Calculated properties

| compound | space group | system | theory | result |
|---|---|---|---|---|
| NbTi2C3 | P-3m1 | (10-10) surface, 8.0 Å film | r²SCAN | E_vac − EF 3.99 eV |
| CHf₂N₃Zr₂ | R3̄m | neutral Hf vacancy, 32-atom simulation cell | PBEsol | DOS near EF (about ±0.4 eV) 0.230 states/eV per atom |
| As₄AuCa₂Pd₃ | P4̄m2 | - | r²SCAN | DOS near EF (about ±0.4 eV) 0.340 states/eV per atom |
| MoS₆SnW | Cm | 2D form, 1L | r2SCAN+D3(BJ) | formation energy from the elements -0.57 eV/atom |